Calculated properties

otherwise clean Ge(001) surface in its 2×1 reconstruction under −3.0% in-plane strain, reaction H* + H* → H2(g) (recombinative desorption) at the two atoms of one dimer (Ge-H and Ge-H), surface cell area 2.41 nm²
functional: transition-state theory on HSE06-D3(BJ)//r²SCAN+rVV10
remark: r2SCAN+rVV10 missed its lab check on barriers; a higher saddle may lie on the way; other bonds change too; the surface rearranged as it relaxed
log k (base 10, s⁻¹), 300 °C: -3.0
log k (base 10, s⁻¹), 400 °C: -0.5
log k (base 10, s⁻¹), 500 °C: 1.3

α-cristobalite SiO2(101) slab terminated by 4.9 single Si–OH groups per nm² of surface, etch step (*O)2(*S)SiF + HF(g) + HF(g) → (*O)2SiF2 + *SH + HF(g) (HF breaking the Si-S back bond, with a second HF as the proton's relay; S in place of one of the site's O neighbours), 1.63 nm² supercell
functional: transition-state theory on rev-vdW-DF2//r²SCAN+rVV10
remark: r2SCAN+rVV10 missed its lab check on barriers
decadic logarithm of the barrier-crossing rate constant in s⁻¹ from the adsorbed state at 25 °C: -7.5
decadic logarithm of the barrier-crossing rate constant in s⁻¹ from the adsorbed state at 250 °C: 0.6
decadic logarithm of the barrier-crossing rate constant in s⁻¹ from the adsorbed state at 600 °C: 4.9

clean Si(001)-2×1, reaction AsH2C(CH3)3(g) → AsHC(CH3)3* + H* (dissociative adsorption) at neighbouring atoms of two dimers in one row (bare Si and bare Si), 2.36 nm² cell
functional: transition-state theory on r²SCAN+rVV10
remark: this method missed its lab check on barriers; the path was followed in a higher electronic state
log k (base 10, s⁻¹) referenced to the adsorbed state, T = 400 °C: 11.0
log k (base 10, s⁻¹) referenced to the adsorbed state, T = 600 °C: 11.5
log k (base 10, s⁻¹) referenced to the adsorbed state, T = 800 °C: 11.7
log k (base 10, s⁻¹) referenced to the adsorbed state, T = 1000 °C: 11.9

β-Si3N4(0001) with 6.0 NH2 and 6.0 NH per nm², reaction N-Hf(NMe2)3* + N2H4 → N-Hf(NMe2)2(NHNH2)* + HNMe2 (co-reactant's ligand exchange; following N-H* + Hf(NMe2)4 → N-Hf(NMe2)3* + HNMe2; the grafted Hf is bonded to one NH and one NH2 of the surface), 1.50 nm² cell
functional: transition-state theory on rev-vdW-DF2//r²SCAN+rVV10
remark: r2SCAN+rVV10 missed its lab check on barriers; a higher saddle may lie on the way
log k (base 10, s⁻¹) referenced to the adsorbed state, T = 100 °C: -0.6
log k (base 10, s⁻¹) referenced to the adsorbed state, T = 200 °C: 2.3
log k (base 10, s⁻¹) referenced to the adsorbed state, T = 300 °C: 4.2
log k (base 10, s⁻¹) referenced to the adsorbed state, T = 400 °C: 5.5

clean Si0.5Ge0.5(001)-(2×1), reaction GeH4(g) → GeH3* + H* (dissociative adsorption) at the two atoms of one dimer (bare Si and bare Si), surface cell area 2.46 nm²
functional: transition-state theory on rev-vdW-DF2//r²SCAN+rVV10
remark: r2SCAN+rVV10 missed its lab check on barriers; one random arrangement of the alloy
log k (base 10, s⁻¹) referenced to the adsorbed state, T = 800 °C: 10.4

H-covered 4H-SiC(0001) with bilayer steps, apart from the reacting sites, reaction SiH3* + H* → SiH2* + H2(g) (elimination from an adsorbed fragment; the group's H leaves with the other site's H, and its Si atom bonds to that site) at two neighbouring atoms of a step's edge (C-SiH3 and C-H), surface cell area 2.62 nm²
functional: transition-state theory on r²SCAN+rVV10
remark: not checked against measurements
log10[k(1100 °C)/s⁻¹], starting from the first state of the path: 1.4
log10[k(1350 °C)/s⁻¹], starting from the first state of the path: 3.3
log10[k(1600 °C)/s⁻¹], starting from the first state of the path: 4.7

Si(001)-(2×1):H surface, apart from the reacting sites, reaction Ge2H6(g) → GeH3* + GeH3* (dissociative adsorption; GeH3 goes to the Si atom and GeH3 to the As atom) at the two atoms of one dimer (bare Si and bare As), surface cell area 2.36 nm²
functional: transition-state theory on HSE06-D3(BJ)//r²SCAN+rVV10
remark: r2SCAN+rVV10 missed its lab check on barriers
log k (base 10, s⁻¹) referenced to the adsorbed state, T = 800 °C: 9.5
log k (base 10, s⁻¹) referenced to the adsorbed state, T = 1000 °C: 10.0

GaN(0001), with OH on three in four of the top Ga atoms and H2O on the rest, reaction O-H* + MoO2Cl2 → O-MoO2Cl* + HCl (first ligand exchange), 1.05 nm² cell
functional: transition-state theory on rev-vdW-DF2//r²SCAN+rVV10
remark: r2SCAN+rVV10 missed its lab check on barriers; a higher saddle may lie on the way; a lower path may exist; other bonds change too; the polar slab has an unscreened field
log k (base 10, s⁻¹) referenced to the adsorbed state, T = 300 °C: 0.5
log k (base 10, s⁻¹) referenced to the adsorbed state, T = 400 °C: 2.4

amorphous InGaZnO4 with 6.9 OH per nm², reaction O-H* + O-Ta(NMe2)4* → (O)2Ta(NMe2)3* + HNMe2 (later ligand exchange; following O-H* + Ta(NMe2)5 → O-Ta(NMe2)4* + HNMe2; the grafted Ta is bonded to two O of the surface), 1.16 nm² cell
functional: transition-state theory on RPBE//r²SCAN+rVV10
remark: r2SCAN+rVV10 missed its lab check on barriers; a higher saddle may lie on the way; one patch of a glass that a learned potential made; the products lie above the transition state
log k (base 10, s⁻¹), 100 °C: -3.0
log k (base 10, s⁻¹), 200 °C: 0.2
log k (base 10, s⁻¹), 300 °C: 2.2
log k (base 10, s⁻¹), 400 °C: 3.7

Mo(110) with an ordered (2×1) O adlayer in triply coordinated sites at θ = 1/2, reaction WF6 → WF5* + F* (dissociative adsorption), surface cell area 1.12 nm²
functional: transition-state theory on rev-vdW-DF2//r²SCAN+rVV10
remark: r2SCAN+rVV10 missed its lab check on barriers; a structure isn't fully relaxed
log k (base 10, s⁻¹) referenced to the adsorbed state, T = 300 °C: 11.7
log k (base 10, s⁻¹) referenced to the adsorbed state, T = 400 °C: 11.8

(110) surface of NiAl with 1.1 terrace Cl per nm², etch step *AlCl + *Cl → AlCl2(g) (the Al is an adatom, and takes Cl from the terrace), surface unit cell of 0.92 nm²
functional: transition-state theory on rev-vdW-DF2//r²SCAN+rVV10
remark: not checked against measurements; a higher saddle may lie on the way; the products lie above the transition state
base-10 logarithm of the rate constant over the barrier, in s⁻¹, at 25 °C: 11.7
base-10 logarithm of the rate constant over the barrier, in s⁻¹, at 250 °C: 12.1
base-10 logarithm of the rate constant over the barrier, in s⁻¹, at 600 °C: 12.3

Nb(110) with a terrace Cl density of 3.3 per nm², etch step *NbO + *Cl → NbOCl(g) (the Nb is an adatom, and takes Cl from the terrace), surface unit cell of 1.23 nm²
functional: transition-state theory on r²SCAN+rVV10
remark: not checked against measurements; the products lie above the transition state
base-10 logarithm of the rate constant over the barrier, in s⁻¹, at 25 °C: 3.3
base-10 logarithm of the rate constant over the barrier, in s⁻¹, at 250 °C: 7.4
base-10 logarithm of the rate constant over the barrier, in s⁻¹, at 600 °C: 9.6

AlN(10-10) surface with every top-layer Al capped by one NH2 and every top-layer N capped by one H, reaction N-AlMe(OiPr)* + H → N-Al(OiPr)(CH2)* + H2 (hydrogen abstraction by a radical; following N-H* + AlMe2(OiPr) → N-AlMe(OiPr)* + CH4; the grafted Al is bonded to one N and one NH2 of the surface), surface cell area 0.93 nm²
functional: transition-state theory on r²SCAN+rVV10
remark: not checked against measurements
log k (base 10, s⁻¹) referenced to the adsorbed state, T = 300 °C: 11.4
log k (base 10, s⁻¹) referenced to the adsorbed state, T = 400 °C: 11.7

clean InP(110), reaction Mg (adatom) + In (top layer) → Mg (top layer) + In (adatom) (an adatom's exchange into the top layer), 1.47 nm² cell
functional: transition-state theory on RPBE//r²SCAN+rVV10
remark: not checked against measurements; its electronic state is in doubt
log k (base 10, s⁻¹), 400 °C: 7.6
log k (base 10, s⁻¹), 550 °C: 8.6
log k (base 10, s⁻¹), 700 °C: 9.3

HfOF2 (amorphous), ligand transfer F* + Hhfac → hfac* + HF, which hands hfac to a top Hf atom (originally bonded to 6 F), surface unit cell of 1.39 nm²
functional: transition-state theory on ωB97M-V//r²SCAN+rVV10
remark: r2SCAN+rVV10 missed its lab check on barriers; a higher saddle may lie on the way; one site of one small amorphous model; the barrier may be largely the molecule's release from another site; the products lie above the transition state
common logarithm of the elementary-step rate constant in s⁻¹ at 150 °C, referenced to the adsorbed state: -4.0
common logarithm of the elementary-step rate constant in s⁻¹ at 250 °C, referenced to the adsorbed state: -0.9
common logarithm of the elementary-step rate constant in s⁻¹ at 350 °C, referenced to the adsorbed state: 1.2

clean Si(001)-2×1, reaction Sb (second layer) + Si (top layer) → Sb (top layer) + Si (second layer) (direct exchange between the top two layers; the two bonded atoms swap places directly, with no adatom or vacancy to help), 2.36 nm² cell
functional: transition-state theory on RPBE//r²SCAN+rVV10
remark: not checked against measurements; a bare dimer is flat rather than buckled in some state; its electronic state is in doubt
log k (base 10, s⁻¹), 400 °C: 7.9
log k (base 10, s⁻¹), 600 °C: 9.2
log k (base 10, s⁻¹), 800 °C: 10.0
log k (base 10, s⁻¹), 1000 °C: 10.5

hydroxylated monoclinic HfO2(001), with 7.6 bridging OH per nm², reaction O-H* + AlMe3 → O-AlMe2* + CH4 (first ligand exchange), 1.06 nm² surface cell
functional: transition-state theory on r²SCAN+rVV10
remark: this method missed its lab check on barriers
decadic logarithm of the unimolecular rate constant (s⁻¹) for reaction of the adsorbed complex at 100 °C: 8.2
decadic logarithm of the unimolecular rate constant (s⁻¹) for reaction of the adsorbed complex at 200 °C: 9.3
decadic logarithm of the unimolecular rate constant (s⁻¹) for reaction of the adsorbed complex at 300 °C: 10.1
decadic logarithm of the unimolecular rate constant (s⁻¹) for reaction of the adsorbed complex at 400 °C: 10.6

unpassivated, adsorbate-free Si(001) surface, 2×1, reaction PH3(g) → PH2* + H* (dissociative adsorption; PH2 goes to the Si atom and H to the P atom) at the two atoms of one dimer (bare Si and bare P), surface cell area 2.36 nm²
functional: transition-state theory on RPBE//r²SCAN+rVV10
remark: r2SCAN+rVV10 missed its lab check on barriers; a lower path may exist; the adsorbed state is at another site
log k (base 10, s⁻¹) referenced to the adsorbed state, T = 400 °C: 5.7
log k (base 10, s⁻¹) referenced to the adsorbed state, T = 600 °C: 7.3
log k (base 10, s⁻¹) referenced to the adsorbed state, T = 800 °C: 8.3
log k (base 10, s⁻¹) referenced to the adsorbed state, T = 1000 °C: 9.0

hydroxylated anatase TiO2(001), with 4.7 terminal OH per nm², reaction O-TiCl3* + H2O → O-TiCl2(OH)* + HCl (co-reactant's ligand exchange; following O-H* + TiCl4 → O-TiCl3* + HCl; the grafted Ti is bonded to one O and one OH of the surface), 1.28 nm² cell
functional: transition-state theory on r²SCAN+rVV10
remark: this method missed its lab check on barriers; a higher saddle may lie on the way; the barrier may be largely the molecule's release from another site
log k (base 10, s⁻¹) referenced to the adsorbed state, T = 400 °C: 5.5

clean strained-Si (001) surface (2×1, −3.0% in-plane strain), reaction Ga (second layer) + Si (top layer) → Ga (top layer) + Si (second layer) (direct exchange between the top two layers; the two bonded atoms swap places directly, with no adatom or vacancy to help), surface cell area 2.22 nm²
functional: transition-state theory on RPBE//r²SCAN+rVV10
remark: not checked against measurements
log10 k_int (k_int in s⁻¹, from an intermediate) at 400 °C: 8.5
log10 k_int (k_int in s⁻¹, from an intermediate) at 600 °C: 9.6
log10 k_int (k_int in s⁻¹, from an intermediate) at 800 °C: 10.3
log10 k_int (k_int in s⁻¹, from an intermediate) at 1000 °C: 10.8

bare GaAs(110), reaction MoO2Cl2 → MoO2Cl* + Cl* (dissociative adsorption), 1.35 nm² cell
functional: transition-state theory on rev-vdW-DF2//r²SCAN+rVV10
remark: r2SCAN+rVV10 missed its lab check on barriers
log k (base 10, s⁻¹) referenced to the adsorbed state, T = 100 °C: 8.6
log k (base 10, s⁻¹) referenced to the adsorbed state, T = 200 °C: 9.3
log k (base 10, s⁻¹) referenced to the adsorbed state, T = 300 °C: 9.9
log k (base 10, s⁻¹) referenced to the adsorbed state, T = 400 °C: 10.2

clean Si(001)-2×1, with one Sn atom just under the site, reaction AsH3(g) → AsH2* + H* (dissociative adsorption) at the two atoms of one dimer (bare Si and bare Si), 2.36 nm² cell
functional: transition-state theory on rev-vdW-DF2//r²SCAN+rVV10
remark: r2SCAN+rVV10 missed its lab check on barriers; the adsorbed state is at another site
log k (base 10, s⁻¹) referenced to the adsorbed state, T = 400 °C: 8.4
log k (base 10, s⁻¹) referenced to the adsorbed state, T = 600 °C: 9.4
log k (base 10, s⁻¹) referenced to the adsorbed state, T = 800 °C: 10.0
log k (base 10, s⁻¹) referenced to the adsorbed state, T = 1000 °C: 10.4

hydroxylated (001) surface of monoclinic ZrO2, bearing 7.5 bridging OH groups per square nanometre, reaction O-H* + O-HfCl3* → (O)2HfCl2* + HCl (later ligand exchange; following O-H* + HfCl4 → O-HfCl3* + HCl; the grafted Hf is bonded to two O and one OH of the surface), surface cell area 1.07 nm²
functional: transition-state theory on ωB97M-V//r²SCAN+rVV10
remark: r2SCAN+rVV10 missed its lab check on barriers; a lower path may exist; the products lie above the transition state; the saddle may be that of another motion
log k (base 10, s⁻¹), 100 °C: -13.9
log k (base 10, s⁻¹), 200 °C: -8.0
log k (base 10, s⁻¹), 300 °C: -4.3
log k (base 10, s⁻¹), 400 °C: -1.6

W(110) with a terrace F density of 0.9 per nm², etch step *WO + *F → WOF(g) (the W is an adatom, and takes F from the terrace), surface unit cell of 1.13 nm²
functional: transition-state theory on r²SCAN+rVV10
remark: not checked against measurements; the products lie above the transition state
base-10 logarithm of the rate constant over the barrier, in s⁻¹, at 25 °C: -5.0
base-10 logarithm of the rate constant over the barrier, in s⁻¹, at 250 °C: 2.7
base-10 logarithm of the rate constant over the barrier, in s⁻¹, at 600 °C: 6.8

Ge(001)-(2×1):H, reaction C (second layer) + Ge (top layer) → C (top layer) + Ge (second layer) (direct exchange between the top two layers; the two bonded atoms swap places directly, with no adatom or vacancy to help), surface cell area 2.56 nm²
functional: transition-state theory on RPBE//r²SCAN+rVV10
remark: not checked against measurements; a structure isn't fully relaxed; the path was followed in a higher electronic state
log k (base 10, s⁻¹), 300 °C: -8.9
log k (base 10, s⁻¹), 400 °C: -5.6
log k (base 10, s⁻¹), 500 °C: -3.0

Ru(0001) with a terrace F density of 1.0 per nm², etch step *Ru + *F → RuF(g) (the Ru is an adatom, and takes F from the terrace), surface unit cell of 1.01 nm²
functional: transition-state theory on r²SCAN+rVV10
remark: not checked against measurements; the products lie above the transition state; the saddle may be that of another motion
base-10 logarithm of the rate constant over the barrier, in s⁻¹, at 25 °C: 9.4
base-10 logarithm of the rate constant over the barrier, in s⁻¹, at 250 °C: 10.9
base-10 logarithm of the rate constant over the barrier, in s⁻¹, at 600 °C: 11.6